First-principles data

Task: estimate the r2SCAN result for BeRaO2 in Cmce.
Answer: m*_DOS,e 0.40 m_e, m*_e along the lightest axis 0.31 m_e, effective electron mass m_n* in the direction of largest mass 0.48 m_e, CB to CB+1 separation ΔE at the CBM k-point 0.20 eV, hole DOS mass 5.42 m_e and smallest principal effective mass of holes 0.84 m_e

Task: estimate the r2SCAN+rVV10 result for ordered InSe0.5S0.5 in R3m.
Answer: m*_DOS,e 0.15 m_e, m*_e along the lightest axis 0.12 m_e, effective electron mass m_n* in the direction of largest mass 0.18 m_e, CB to CB+1 separation ΔE at the CBM k-point 1.86 eV, hole DOS mass 0.83 m_e and smallest principal effective mass of holes 0.14 m_e